compound  space group  functional  intraband plasma frequency [eV]  square root of the mean-square Fermi velocity [×10⁵ m/s]  product of resistivity and mean free path [×10⁻¹⁶ Ω m²]  lowest Drude plasma frequency [eV]  largest principal value of ω_p [eV]  electrical resistivity times electron mean free path (ρ·λ) for transport along the best axis [×10⁻¹⁶ Ω m²]
Zr₅Si₃B  P6₃/mcm  r2SCAN  2.66  2.66  20.5  2.07  3.55  12.3